r²SCAN run on a-InZnO (In:Zn = 1:5), In atom (bonded to 5 O; 3.60 Å from the defect) at interstitial H (charge +1; as a hydroxyl; nearest metals Zn at 2.4 Å, In at 2.8 Å, Zn at 2.8 Å, Zn at 2.8 Å and In at 2.9 Å) (remark: not checked against measurements; a learned potential made the glass; includes a lasting rearrangement of the glass; without the cell's charged background, about 0.2 eV higher per unit of positive charge; with the core hole its sign may differ) finished: initial-state In 1s binding energy relative to the average for indium in the defect-free film = -0.09 eV, initial-state chemical shift of the In 1s XPS binding energy from the same atom's defect-free value = 0.07 eV
r²SCAN run on amorphous oxide with a metal composition of In:Ga:Zn = 3:1:2, In atom (bonded to 5 O and 1 H; to 5 O without the defect; 2.22 Å from the defect) at an O vacancy holding two H (charge +2; as one H on metal and a hydroxyl; the missing O was bonded to 4 In; nearest metals In at 2.0 Å, In at 2.2 Å, In at 2.3 Å, In at 2.5 Å and Ga at 3.5 Å) (remark: not checked against measurements; a learned potential made the glass; includes a lasting rearrangement of the glass; without the cell's charged background, about 0.2 eV higher per unit of positive charge; with the core hole its sign may differ) finished: initial-state In 1s binding energy relative to the average for indium in the defect-free film = 0.40 eV, initial-state chemical shift of the In 1s XPS binding energy from the same atom's defect-free value = -0.01 eV
r²SCAN run on amorphous oxide with a metal composition of In:Ga:Zn = 5:1:3, In atom (bonded to 5 O; 3.00 Å from the defect) at interstitial H (charge -1; as a hydroxyl; nearest metals Zn at 2.7 Å, In at 2.8 Å, In at 2.8 Å, In at 2.8 Å and Zn at 2.9 Å) (remark: not checked against measurements; a learned potential made the glass; it may ionize in a larger cell; metals trap two of the electrons, and in HSE06 such forms are almost never as stable as charge +1; includes a lasting rearrangement of the glass; without the cell's charged background, about 0.2 eV higher per unit of positive charge; with the core hole its sign may differ) finished: initial-state In 1s binding energy relative to the average for indium in the defect-free film = 0.12 eV, initial-state chemical shift of the In 1s XPS binding energy from the same atom's defect-free value = 0.23 eV
r²SCAN run on amorphous oxide with a metal composition of In:Ga:Zn = 4:2:3, In atom (bonded to 6 O; 3.79 Å from the defect) at an O vacancy holding one H (charge -1; as H on metal; the missing O was bonded to 1 In, 1 Ga and 1 Zn; nearest metals Ga at 1.4 Å, In at 1.8 Å, Zn at 2.2 Å, In at 3.2 Å and Zn at 3.3 Å) (remark: not checked against measurements; a learned potential made the glass; it may ionize in a larger cell; metals trap two of the electrons, and in HSE06 such forms are almost never as stable as charge +1; without the cell's charged background, about 0.2 eV higher per unit of positive charge; with the core hole its sign may differ) finished: initial-state In 1s binding energy relative to the average for indium in the defect-free film = -0.07 eV, initial-state chemical shift of the In 1s XPS binding energy from the same atom's defect-free value = 0.10 eV
r²SCAN run on amorphous In2O3, In atom (bonded to 6 O; 3.33 Å from the defect) at interstitial H (charge +1; as a hydroxyl; nearest metals In at 2.4 Å, In at 2.4 Å, In at 2.8 Å, In at 2.9 Å and In at 3.3 Å) (remark: not checked against measurements; a learned potential made the glass; without the cell's charged background, about 0.2 eV higher per unit of positive charge; with the core hole its sign may differ) finished: initial-state In 1s binding energy relative to the average for indium in the defect-free film = 0.09 eV, initial-state chemical shift of the In 1s XPS binding energy from the same atom's defect-free value = 0.09 eV
r²SCAN run on amorphous In-Ga-Zn oxide (In:Ga:Zn = 10:1:1), In atom (bonded to 4 O; to 5 O without the defect; 2.71 Å from the defect) at an O vacancy (charge +2; the missing O was bonded to 3 In and 1 Zn; nearest metals Zn at 2.3 Å, In at 2.3 Å, In at 2.4 Å, In at 2.7 Å and Zn at 3.1 Å) (remark: not checked against measurements; a learned potential made the glass; without the cell's charged background, about 0.2 eV higher per unit of positive charge; with the core hole its sign may differ) finished: initial-state In 1s binding energy relative to the average for indium in the defect-free film = 0.93 eV, initial-state chemical shift of the In 1s XPS binding energy from the same atom's defect-free value = 0.57 eV
r²SCAN run on amorphous oxide with a metal composition of In:Ga:Zn = 2:1:1, In atom (bonded to 6 O; 3.67 Å from the defect) at an O vacancy holding one H (charge +1; as H on metal; the missing O was bonded to 1 In, 1 Ga and 1 Zn; nearest metals Ga at 1.7 Å, Zn at 2.1 Å, In at 2.1 Å, In at 3.6 Å and In at 3.8 Å) (remark: not checked against measurements; a learned potential made the glass; without the cell's charged background, about 0.2 eV higher per unit of positive charge; with the core hole its sign may differ) finished: initial-state In 1s binding energy relative to the average for indium in the defect-free film = -0.21 eV, initial-state chemical shift of the In 1s XPS binding energy from the same atom's defect-free value = 0.00 eV
r²SCAN run on amorphous In-Ga-Zn oxide (In:Ga:Zn = 1:2:1), In atom (bonded to 6 O; 3.38 Å from the defect) at an O vacancy holding two H (charge +2; as one H on metal and a hydroxyl; the missing O was bonded to 2 In, 1 Ga and 1 Zn; nearest metals Zn at 2.0 Å, Ga at 2.1 Å, In at 2.5 Å, In at 2.9 Å and Ga at 3.2 Å) (remark: not checked against measurements; a learned potential made the glass; without the cell's charged background, about 0.2 eV higher per unit of positive charge; with the core hole its sign may differ) finished: initial-state In 1s binding energy relative to the average for indium in the defect-free film = -0.20 eV, initial-state chemical shift of the In 1s XPS binding energy from the same atom's defect-free value = 0.12 eV